Calculated properties

According to PET-OMat-S (machine-learned potential), CaAuLi in Imm2 (at 3 GPa) (remark: without LO-TO splitting) has a top optical phonon of 390 cm⁻¹.
At the DFT-PBEsol level, Li2S2ScSe2Tl in P1, triclinic (uniaxial strain ε = -0.75% along [010]) (remark: without LO-TO splitting) shows a top optical phonon of 366 cm⁻¹.
At the hybrid DFT (HSE06) level, CaMgNi2P2 in P-3m1, trigonal shows a lowest optical phonon at the zone centre (negative if imaginary) of 136.7 cm⁻¹.
According to PET-OMat-S (machine-learned potential), BaMgO2 in P3_121, trigonal has a mean lattice thermal conductivity at 300 K of 2.824 W/(m K), a lattice thermal conductivity across the c axis at 300 K of 2.695 W/(m K), a lattice thermal conductivity along the c axis at 300 K of 3.083 W/(m K) and a mean lattice thermal conductivity at 300 K with a single isotope of each element of 2.837 W/(m K).